Nb2TiWO8 (No. 8), at 9 GPa by r2SCAN+SOC (remark: doubtful: the cells may differ in a second way, such as a distortion that only some of them made, so their differences needn't come from the stated change) => mean density of states in a window of roughly ±0.4 eV centred on E_F 0.270 states/eV per atom
SiC (No. 156) by SevenNet-l3i5 (machine-learned potential) => ΔE_f -0.27 eV per atom [expt.: SiC (phase not stated): formation enthalpy = -65.3 kJ/mol (298 K)]
HfMoO5 (No. 12), [100] axis strained by -2.4%, remaining dimensions unchanged by DFT (PBEsol) => mean nearest-neighbour distance 1.863 angstrom, d_min(Mo–first shell) 1.779 angstrom, distance from Mo to its farthest first-shell neighbor 1.949 angstrom
Au5Al (R32) by DFT (PBE) => cell volume per atom 17.7 Å3/atom